Computed values

| Crystal | Space group | Theory | Magnetic moment per atom [μB per atom] |
|---|---|---|---|
| copper chromium fluoride Cu$_4$CrF$_7$ | #160 | r2SCAN meta-GGA | 0.00 |